{"compound": "CrO4Ta", "space_group": "P2/c", "method": "r²SCAN+U, with HSE06's ε∞", "highest vibration at Γ, with the longitudinal shift [cm⁻¹]": 839, "static birefringence": 1.18}
{"compound": "N6WZr3(110) surface", "space_group": "Cmc2_1", "method": "r2SCAN", "surface energy [J/m²]": 1.0}
{"compound": "AuGe", "space_group": "Pmma", "system": "non-spin-polarized", "method": "r2SCAN", "density [g/cm³]": 10.92, "cohesive energy [eV/atom]": 3.57, "states at Fermi level [per eV per atom]": 0.274}
{"compound": "Ca4ZrN3", "space_group": "P21/m", "method": "r2SCAN", "largest atomic moment [μB]": 0.02, "magnetisation [T]": 0.03, "size of the spin polarisation at Fermi level [%]": 4}
{"compound": "Al2AsGeNa", "space_group": "P3m1", "method": "HSE06", "theoretical band gap [eV]": 0.8}
{"compound": "TlSbO3", "space_group": "P6322", "method": "HSE06", "theoretical band gap [eV]": 3.2}
{"compound": "suredaite (PbS3Sn)", "method": "r²SCAN+rVV10", "bulk modulus [GPa]": 37}
{"compound": "AgHf3(111) surface", "space_group": "Pm-3m", "method": "r2SCAN", "work function [eV]": 4.0}
{"compound": "KNa3Ba4Mg4Ga4Se16", "space_group": "C2", "method": "r2SCAN", "magnetic moment [μB per atom]": 0.0}
{"compound": "KHI2", "space_group": "Pmmn", "method": "r²SCANh, of the electrons alone, at long wavelengths", "birefringence": 0.354, "refractive index": 1.667}
{"compound": "MgCo2MnO6", "space_group": "R3", "method": "r²SCAN+U", "volume [Å³ per atom]": 9}
{"compound": "delafossite CuO2Sc", "space_group": "R-3m", "system": "temperature: 300", "method": "Boltzmann equation in r²SCAN+U", "mean width of the phonons, as a share of their frequency, at 300 K by the Boltzmann equation in r2SCAN+U [%]": 1.55, "share of the lattice thermal conductivity that is tunnelling between modes at 300 K by the Boltzmann equation in r2SCAN+U [%]": 0.60}
{"compound": "B12Pa", "space_group": "Fm-3m", "method": "r2SCAN", "magnetic moment [μB per atom]": 0.0}
{"compound": "Ti4Ge2N7", "space_group": "R3m", "method": "r2SCAN", "width of the hyperbolic range of photon energy [eV]": 0.00, "chroma C*": 1, "lightness L*": 67, "redness a*": 1, "yellowness b*": 0.0, "least plasma energy over polarisations [eV]": 1.65}
{"compound": "ordered MgSnAs1.5P0.5", "space_group": "C2", "method": "r²SCAN+rVV10", "volume [Å³ per atom]": 27}
{"compound": "Ba4PbBi3O12", "space_group": "R-3", "method": "r²SCAN+rVV10", "width of the clear window above the lowest plasmon [eV]": 0.80, "width of the hyperbolic range of photon energy [eV]": 0.00, "chroma C*": 19, "lightness L*": 32, "redness a*": -2, "yellowness b*": -19}